Calculated properties

ZrAl3, (100) film, about 8 Å thick, with Co for the outermost Al by DFT-PBE -> DOS within ~0.2 eV of EF 1.037 states/eV per atom, spin polarization near the Fermi level -4.08 %, maximum local spin moment 0.925 μ_B
Ta2NbSi6 (space group C222), (001) surface, 13.2 Å film by DFT-r2SCAN -> DOS within ~0.2 eV of EF 0.634 states/eV per atom
ordered Si0.5Ge0.25Sn0.25 (space group P3m1, no. 156) by DFT-PBE (remark: doubtful) -> DOS within ~0.2 eV of EF 0.040 states/eV per atom
(0 1 0) Pt5NiSi3 surface (space group Amm2, no. 38), film thickness 16.9 Å by DFT-PBE -> DOS within ~0.2 eV of EF 0.244 states/eV per atom
In2SiS (space group R3m, no. 160) by r2SCAN+rVV10 -> DOS within ~0.2 eV of EF 0.146 states/eV per atom
AuAg3, (0001) slab, thickness ≈ 10 Å, In substituted for the outermost Ag by DFT-PBE -> DOS within ~0.2 eV of EF 0.307 states/eV per atom
Ga2PSb (space group R3m), (11-20) surface, 6.1 Å film by DFT (LDA) (remark: doubtful) -> DOS within ~0.2 eV of EF 0.118 states/eV per atom
(11-20) WSiC2 surface (space group P3m1, no. 156), film thickness 7.7 Å by DFT (LDA) -> DOS within ~0.2 eV of EF 0.364 states/eV per atom
(0 1 0) ordered Hf0.5Ti0.5Si2 surface (space group Amm2, no. 38), film thickness 5.4 Å by DFT-PBE -> DOS within ~0.2 eV of EF 0.834 states/eV per atom
(1 0 0) HfTiCSi surface (space group Pmn21, no. 31), film thickness 7.6 Å by DFT-PBEsol -> DOS within ~0.2 eV of EF 0.443 states/eV per atom
(11-20) Nb2CN surface (space group R-3m, no. 166), film thickness 7.8 Å by DFT-PBEsol -> DOS within ~0.2 eV of EF 0.394 states/eV per atom
(1 1 0) IrNiSi2 surface (space group Pmm2, no. 25), film thickness 4.5 Å by DFT-PBEsol -> DOS within ~0.2 eV of EF 0.555 states/eV per atom